Ti$_{2}$Pt$_{2}$GaSb [No. 122], (110)-oriented surface, 10.7 Å film by LAK → electron affinity 4.18 eV
MgLaNi2Si2 [P-3m1], (11-20) surface, 6.1 Å film by PBEsol+DMFT → largest lasting moment of a d shell in the paramagnet 0.059 μB, largest instantaneous moment of a d shell 0.959 μB, mass enhancement of the quasiparticles 1.107
CsTlO2 [R-3m], neutral Tl vacancy, 28-atom cell by r²SCAN → net spin moment of the cell 3 μB, largest spin moment on one atom 0.329 μB
SrCoTeO5 [C2/c] by r²SCAN → volume 13.6 Å³/atom
Y$_{2}$TaNbO$_{8}$ [No. 1], oxygen-site fluorine ($\mathrm{F_{O}}$) (site 3 of 8), 1 in 24 by r²SCAN → lattice constant a 3.988 Å, lattice constant b 7.028 Å, lattice constant c 7.157 Å, mean distance from the doped site to its nearest neighbour 2.074 Å, change in volume per atom 0.490 %
LiFeO$_{3}$ [No. 52], (100)-oriented surface, 9.5 Å film by HSE06 (remark: not the ground state; doubtful: it includes the strain energy of another functional's geometry) → surface energy 1.00 J/m2
Cs2PoI6 [Fm-3m], (111) surface, 20.3 Å film by BLYP+D3(BJ) → ionization potential 5.19 eV
Sr$_{2}$Cu$_{4}$AlGe$_{3}$ [No. 21], copper-site lithium ($\mathrm{Li_{Cu}}$) (site 3 of 3), 1 in 12 by r²SCAN → density of states within about 0.4 eV of the Fermi level 0.407 states/eV per atom
BaSbGaS$_{4}$ [No. 11], gallium-site zinc ($\mathrm{Zn_{Ga}}$), 1 in 4 by r²SCAN (remark: doubtful: it includes the strain energy of another functional's geometry) → substitution energy 1.62 eV
MgV$_{2}$O$_{4}$ [No. 156], vanadium-site manganese ($\mathrm{Mn_{V}}$) (site 6 of 6), 1 in 12 by PBEsol → density of states within about 0.4 eV of the Fermi level 0.592 states/eV per atom, spin polarisation near the Fermi level 72.16 %, net spin moment of the cell 25.08 μB, largest spin moment on one atom 3.925 μB
Ti$_{4}$PtZn [No. 123], (110)-oriented surface, 8.8 Å film by PBEsol → work function 4.26 eV
BaMg$_{4}$In$_{8}$ [No. 12], neutral indium on the magnesium site ($\mathrm{In_{Mg}}$) (site 1 of 2), 26-atom cell, from the pure elements by HSE06 (remark: doubtful: it includes the strain energy of another functional's geometry) → formation energy 0.33 eV
Fe$_{3}$Pd$_{5}$ [No. 65] by optPBE-vdW → density of states within about 0.4 eV of the Fermi level 0.871 states/eV per atom, spin polarisation near the Fermi level -60.10 %, largest spin moment on one atom 3.014 μB
magnesium germanium diarsenide [No. 122], germanium-site silicon ($\mathrm{Si_{Ge}}$), 1 in 8 by PBEsol+D3(BJ) (remark: doubtful: it includes the strain energy of another functional's geometry) → substitution energy -0.23 eV
Hf$_{3}$ZrO$_{8}$ [No. 6] by r²SCAN → formation energy -3.78 eV/atom
MoCoNi2 [I4/mmm], neutral Co vacancy, 36-atom cell by r²SCAN → mean outward shift of the defect site's first shell of neighbours -0.019 Å, largest shift of a host atom 0.042 Å